Simulation summary

crystal	space group	functional	result
GaZr₄N₂S	P6̄m2, hexagonal	DFT (r2SCAN)	mean Bader charge (Ga) -1.17 e; mean Bader charge (Zr) 1.65 e; mean Bader charge (N) -1.99 e; mean Bader charge (S) -1.47 e
C₆H₅IO	P2₁2₁2₁, orthorhombic	r2SCAN+rVV10	mean Bader charge (C) 0.03 e; mean Bader charge (H) 0.19 e; mean Bader charge (O) -1.24 e; mean Bader charge (I) 0.11 e
BaLaAg2	P21/m	DFT (r2SCAN)	mean Bader charge (Ba) 1.08 e; mean Bader charge (La) 1.26 e; mean Bader charge (Ag) -1.17 e
TbScSb	P4/nmm, tetragonal	r2SCAN+rVV10	mean Bader charge (Tb) 1.14 e; mean Bader charge (Sc) 0.99 e; mean Bader charge (Sb) -2.13 e
PtBr2	P21/c	r2SCAN+rVV10	mean Bader charge (Pt) 0.34 e; mean Bader charge (Br) -0.17 e
K₂Au	I4/mcm, tetragonal	DFT (r2SCAN)	mean Bader charge (K) 0.64 e; mean Bader charge (Au) -1.19 e
Ba₅Ga₂Al₃Sn	P6̄m2, hexagonal	DFT (r2SCAN)	mean Bader charge (Ba) 1.09 e; mean Bader charge (Ga) -1.53 e; mean Bader charge (Al) -0.08 e; mean Bader charge (Sn) -2.14 e
La₂ScSn	P4/mmm, tetragonal	DFT (r2SCAN)	mean Bader charge (La) 0.56 e; mean Bader charge (Sc) 0.84 e; mean Bader charge (Sn) -1.97 e